Computed values

r²SCAN run on In5P2Bi2Sb in C2, +0.75% biaxial strain in the (001) plane finished: strain energy = 0.834 meV atom⁻¹, ⟨σ∥⟩ (tension positive) = 0.516 GPa
HSE run on tetragonal Tl2SCl4Br2 in I4/mmm, cell parameters taken from Cs2SCl4Br2 finished: calculated E_gap = 2.75 eV
revTPSS run on cubic TaIr2 in Fd-3m finished: average volume per atom = 15.7 Å^3/atom
PET-OMat-S (machine-learned potential) run on tetragonal SrMg2InGe in I4mm finished: average volume per atom = 26.1 Å^3/atom
GGA-PBEsol run on cubic LaCo2 in Fd-3m, ferromagnetic order finished: formation energy = -0.07 eV per atom
PBEsol+SOC run on monoclinic MgVI4 in C2/m, uud spin arrangement finished: largest single-site spin moment (m_max) = 2.577 Bohr magnetons, largest magnitude of the atomic orbital moment μL = 0.038 Bohr magnetons, total energy difference ΔE relative to the FM-initialised state = 3.761 meV per V atom
HSE run on cubic CdSc2O4 in Fd-3m, pressure: 4 GPa finished: calculated E_gap = 4.58 eV
BLYP run on trigonal NaLiAuF6 in P-31c (remark: doubtful: the average over energy may be far from the value at the Fermi level itself, and can even change the other way) finished: N(E) within ~0.4 eV of EF = 0.611 states/eV per atom
TM run on tetragonal RaCr2Bi2 in I4/mmm, pressure: 1.5 GPa finished: magnetization M = 0.00 μ_B/atom
vdW-DF-cx run on TiAgZn2 in Fm-3m finished: average volume per atom = 14.9 Å^3/atom
MVS run on hexagonal LiTlO in P63mc finished: electron effective mass m* = 0.22 m_0
GGA-PBEsol run on ZrO2 in P42/nmc finished: mass density = 6.145 g/cm³, average distance from each atom to its closest neighbor = 2.077 angstrom, lattice parameter a = 3.587 angstrom, lattice constant c = 5.176 angstrom, d_min(Zr–any atom) = 2.077 angstrom; vs lab value: density = 6.1 g/cm³ (tetragonal), a = 5.11 Å (tetragonal, face-centred fluorite-type cell)
rMS-RPBEl run on tetragonal FePt2Ni in P4/mmm, -1.5% (001) biaxial strain finished: N(E) within ~0.2 eV of EF = 0.643 states/eV per atom, average Fermi velocity = 4.242 10⁵ m/s, spin polarization ratio near the Fermi energy = -53.98 %, largest single-site spin moment (m_max) = 3.330 Bohr magnetons, strain energy = 6.937 meV atom⁻¹, ⟨σ∥⟩ (tension positive) = -5.528 GPa
SevenNet-l3i5 (machine-learned potential) run on Y2PtZn in P4/mmm finished: formation energy = -0.83 eV per atom
r²SCAN run on rhombohedral TiVN2 in R-3m, -1.5% (0001) biaxial strain finished: relative change in the (0001) interplanar spacing = 1.213 %
PET-OMat-S (machine-learned potential) run on tetragonal MnFeCo3Ni3 in P4mm, +3.6% (001) biaxial strain, out-of-plane dimension fixed finished: strain energy = 29.91 meV atom⁻¹, ⟨σ∥⟩ (tension positive) = 11.38 GPa